Calculated properties

Crystal	Space group	Case	Functional	Remark	Result
baddeleyite (ZrO2)	-	scandium incorporated on the zirconium sublattice, charge 0, spin 1/2, about C1 symmetry	DD-PBE0 on HSE06 geometries	a lower, rearranged state exists	net unpaired spin on all oxygen atoms combined 1.04 electrons; net unpaired spin on all scandium atoms combined -0.01 electrons; net unpaired spin on all zirconium atoms combined -0.03 electrons
cubic Y2O3	Ia-3	Si on Y's site next to a vacancy of Y, charge -1, spin 1/2, on the Y site with 6 O at a mean 2.28 Å and the Y site with 6 O at a mean 2.28 Å, about C1 symmetry	PBEsol on HSE06 geometries	this charge is never the stable one	net unpaired spin on all oxygen atoms combined 1.02 electrons; net unpaired spin on all silicon atoms combined 0.00 electrons; net unpaired spin on all yttrium atoms combined -0.02 electrons